rhombohedral Bi3Te4 (space group R-3m); r2SCAN+D3(BJ); a: 4.564 angstrom; c-axis lattice parameter: 40.16 angstrom; density: 7.820 g/cm³; nearest-neighbor distance averaged over all atoms: 3.108 angstrom; mean layer spacing: 13.39 angstrom